At the EAM (force field) level, Ag2 Mo5 in Fmmm, no. 69 (biaxially strained by -0.75% in the (001) plane) shows a strain energy E_s of 2.106 meV/atom and an average in-plane normal stress (+ tensile, − compressive) of -2.790 GPa.

At the PBEsol level, Sc4InN5 in I4/mmm (+3% uniaxial strain along [110]) shows a strain energy E_s of 9.307 meV/atom and a longitudinal stress in uniaxial tension (+) or compression (−) of 8.388 GPa.

At the PBE level, FeSi-type RuSi (biaxially strained by -1.5% in the (001) plane) shows a strain energy E_s of 5.624 meV/atom and an average in-plane normal stress (+ tensile, − compressive) of -4.377 GPa.

At the PET-OMAD-S+D3(BJ) (machine-learned potential) level, SnSi4C5 in P3m1 (+3% uniaxial strain along [11-20]) shows a strain energy E_s of 10.90 meV/atom and a longitudinal stress in uniaxial tension (+) or compression (−) of 10.17 GPa.